## CsCl-type CoSi(100) slab in Pm-3m, cubic, terminated by half a layer of Si over Co
r²SCAN results
moment within spheres of topmost atoms (Co): 0.72 μB

## Cr2SiO4(001) slab in Fddd, orthorhombic, terminated by 2 O over Cr2Si
r²SCAN+U results
moment within spheres of topmost atoms (Cr): 3.07 μB

## Mg4VO5(110) slab in I4/m, tetragonal, terminated by half a layer of VO over MgO
r²SCAN+U results
moment within spheres of topmost atoms (V): 2.14 μB

## CaNiP2O7(101) slab in P-1, triclinic, terminated by O over Ni
r²SCAN+U results
moment within spheres of topmost atoms (Ni): 1.68 μB

## NiSnTeO6 in P-31c, (0001) surface, ending in half a plane of NiTe over 3 O
r²SCAN+U results
moment within spheres of topmost atoms (Ni): 1.63 μB

## MnGe2F6(10-1) slab in P21/c, monoclinic, terminated by F over F and F
r²SCAN+U results
moment within spheres of topmost atoms (Mn): 4.18 μB

## Ba2CrO4(100) slab in Pnma, orthorhombic, terminated by O (out of BaO) over Ba (out of BaO) and Ba
r²SCAN+U results
moment within spheres of topmost atoms (Cr): 1.48 μB

## Co2(TeO3)F2(011) slab in Pnma, orthorhombic, terminated by O over Te
r²SCAN+U results
moment within spheres of topmost atoms (Co): 2.56 μB

## CrWO4(111) slab in Cmmm, orthorhombic, terminated by 2 O over CrW
r²SCAN+U results
moment within spheres of topmost atoms (Cr): 2.42 μB
moment within spheres of topmost atoms (W): 0.38 μB

## PdHfF6(01-12) slab in R-3, rhombohedral, terminated by F over 2 F
r²SCAN results
moment within spheres of topmost atoms (Pd): 1.41 μB

## scottyite (BaCu2Si2O7), (001) face, terminated by 2 O over 2 Cu
r²SCAN results
moment within spheres of topmost atoms (Cu): 0.51 μB

## MgNi2O3 in Immm, (010) surface, ending in MgNi2O3 over MgNi2O3
r²SCAN+U results
moment within spheres of topmost atoms (Ni): 1.66 μB